Calculated properties

According to r²SCAN, In3SbO7 (Cmcm) has a first-order pressure coefficient of the electronic gap of 34.5 meV/GPa, a calculated change in band gap per unit volumetric strain of -6.20 eV, a calculated logarithmic volume derivative of the minimum direct bandgap of -5.36 eV and a bulk modulus of 180 GPa.
At the r²SCAN level, orthorhombic Mn2Sr2O4Se (Pnma, no. 62) shows a first-order pressure coefficient of the electronic gap of 2.4 meV/GPa, a calculated change in band gap per unit volumetric strain of -0.18 eV, a calculated logarithmic volume derivative of the minimum direct bandgap of -0.18 eV, a d ln M/d ln V of 0.16 and a bulk modulus of 75.5 GPa.
According to r2SCAN+rVV10, monoclinic SnY2Te4 (C2/m, no. 12) has a first-order pressure coefficient of the electronic gap of -68.6 meV/GPa, a calculated change in band gap per unit volumetric strain of 2.41 eV, a calculated logarithmic volume derivative of the minimum direct bandgap of 2.82 eV and a bulk modulus of 35.1 GPa.
According to r²SCAN, MgAlF5 (C2/c) has a first-order pressure coefficient of the electronic gap of 71.3 meV/GPa, a calculated change in band gap per unit volumetric strain of -6.67 eV, a calculated logarithmic volume derivative of the minimum direct bandgap of -6.67 eV and a bulk modulus of 93.5 GPa.